DFT results

adsorbed Al(CH3) on Al-terminated Al3Ti(110) was studied in r2SCAN+rVV10//rev-vdW-DF2 (remark: the same calculation in rev-vdW-DF2 missed its lab check), where its formation energy E_f with respect to solid aluminum and gaseous CH4 and H2 equals 0.00 eV.
O vacancy near the amorphous Al2O3/amorphous InGaZnO4 interface (z = 3.2 Å into a-Al2O3 (z = 0 at interface 1), bonding neighbors: 4 Al, EF = 0 at the a-InGaZnO4 VBM, O2 molecules as chemical potential reference) was studied in r2SCAN (remark: one site in one model; not checked against measurements), where its formation energy (q = 0) equals 6.93 eV.